With TASK, we obtain for an In vacancy near the interface of Al2O3 on In-terminated InP(001) (0.2 Å into the InP from interface 1, the upper cation-terminated (001) face of InP against Al2O3, at a site bonded to 3 O + 2 P) (remark: one site in one model; a metastable level in HSE06; not converged with the cell's size; a charge may be bound only by the small cell; the same calculation in HSE06 missed its lab check) a trap energy E_T − E_V for the -2/-3 transition, with respect to the InP valence band of 0.95 eV.